First-principles data

C1 Hf1 (space group Fm-3m, No. 225), Cl trapped at a vacancy of Hf, Cl in a Hf vacancy surrounded by 5 Hf and 5 C, C host atoms displaced from ideal sites, vacancy creation included, Cl supplied by HCl decomposition to H2, removed Hf to pure Hf / RPBE on rescaled r2SCAN geometries (remark: not checked against measurements) / solution energy E_sol excluding zero-point energy: 7.81 eV / solution energy E_sol with r²SCAN ZPE: 7.82 eV